DFT results

r2SCAN+rVV10 run on Y4S3 in R-3m, No. 166 finished: plasma frequency = 2.53 eV, RMS Fermi velocity = 4.01 ×10⁵ m/s, ρ·λ = 32.3 ×10⁻¹⁶ Ω m², minimum plasma frequency = 1.93 eV, largest intraband plasma frequency = 2.78 eV, ρ × λ (best axis) = 27.1 ×10⁻¹⁶ Ω m²
r2SCAN+U+rVV10 run on BiCrI6 in C2 finished: average QTAIM atomic volume of Bi = 24.2 Å^3, average QTAIM atomic volume of Cr = 11.8 Å^3, average QTAIM atomic volume of I = 46.1 Å^3
r²SCAN run on Ce3CuSnS7 in P63, No. 173 finished: calculated smallest direct gap = 0.85 eV, calculated energy gap including spin-orbit interaction = 0.82 eV
r²SCAN run on AgAu2Sn2 in Immm, No. 71 finished: ρλ along the worst axis = 15.3 ×10⁻¹⁶ Ω m²
r2SCAN+rVV10 run on Sn4PTe2Se in P2/m, No. 10 finished: ε″ (interband, 0.5 eV) = 29, ε″ (interband, 0.75 eV) = 9.0, ε″ (interband, 1 eV) = 9.1, ε″ (interband, 1.25 eV) = 28, ε″ (interband, 1.5 eV) = 57, ε″ (interband, 2 eV) = 49
r2SCAN+rVV10 run on Y2Se3 in P21/m, No. 11 finished: distance between the nearest yttrium and selenium atoms = 2.74 Å
r²SCAN run on Hf2TiIn3 in Cmmm finished: shear modulus = 60.3 GPa, Young's modulus (Y) = 151 GPa, negative ratio of transverse to axial strain = 0.25, calculated density = 10 g/cm3, modulus of hydrostatic compression = 102 GPa, universal anisotropy index A^U = 0.54
r²SCAN run on Ti3TaFe2 in P4/mmm, No. 123 finished: volume = 15 Å3/atom
r²SCAN run on Y2Zn5In in Cmcm finished: formation enthalpy = -0.4 eV per atom
r²SCAN run on GdMoC2 in Pnma, No. 62 finished: maximum sphere-projected spin moment = 6.91 μ_B, average spin splitting in the highest 1 eV of occupied states = 0.034 eV, avg. spin splitting (CBM to CBM + 1 eV) = 0.031 eV, energy by which the best altermagnetic configuration is favored over the best non-altermagnetic one = 0.5 meV per magnetic atom
r²SCAN run on MgRhAu2 in P4/mmm, No. 123 finished: lightness in the CIE L*a*b* color space = 80, redness (a*) = 1, colour coordinate b* = 4, CIELAB chroma = 4
r2SCAN+U run on MgMn4O8 in Pm finished: distance between the nearest manganese and oxygen atoms = 1.86 Å, distance between the nearest magnesium and oxygen atoms = 1.94 Å